{"compound": "La5ThAlGe5", "space_group": "P2_1/m", "method": "DFT (PBEsol)", "density [g cm⁻³]": 7.00, "signed distance to the hull of all other phases (positive above) [meV atom⁻¹]": 43, "D(E_F) [per eV per atom]": 0.86}
{"compound": "MgV2O4", "space_group": "I4_1/a", "method": "r²SCAN+U", "density [g cm⁻³]": 4.22, "signed distance to the hull of all other phases (positive above) [meV atom⁻¹]": -33, "expt.": "MgV2O4 (spinel, Fd-3m): density = 4.246 g/cm³ (X-ray density)"}